## Ag₅Ga₅Te₆S₄ (I-42d)
r2SCAN+rVV10 results
enthalpy of formation: -0.40 eV/atom

## CsCu₄TeSe₂ (P4/mmm)
DFT (r2SCAN) results
enthalpy of formation: -0.44 eV/atom

## PaCoSi₃H (I4mm)
DFT (r2SCAN) results
enthalpy of formation: -0.39 eV/atom

## NbIBr (F-43m)
DFT (r2SCAN) results
enthalpy of formation: -0.75 eV/atom

## Th3Pd5-type Y₃Si₅
DFT (r2SCAN) results
enthalpy of formation: -0.70 eV/atom

## NaCl-type thorium(IV) carbide
DFT (r2SCAN) results
enthalpy of formation: -0.41 eV/atom
expt.: formation enthalpy -29.6 kcal/mol (298.15 K, combustion calorimetry)

## TmB₂C₂ (P4/mbm)
DFT (r2SCAN) results
enthalpy of formation: -0.53 eV/atom

## ReTeS (F-43m)
r2SCAN+rVV10 results
enthalpy of formation: -0.45 eV/atom

## lanthanum hexaboride (Pm-3m)
DFT (PBE) results
enthalpy of formation: -0.56 eV/atom
expt.: formation enthalpy -400.4 kJ/mol (298 K, solution calorimetry in Pt)

## SrNi₃Zn₂ (P6/mmm)
DFT (r2SCAN) results
enthalpy of formation: -0.18 eV/atom

## Ni₂Be (I4/mmm)
DFT (PBE) results
enthalpy of formation: -0.30 eV/atom

## NaAg₂ (Fd-3m)
DFT (r2SCAN) results
enthalpy of formation: -0.07 eV/atom